r2SCAN predicts that GdBiO3 (Pnma) has a volume of 16 Å³ per atom.
r2SCAN predicts that chalcopyrite BeGeAs2 has a volume of 20 Å³ per atom.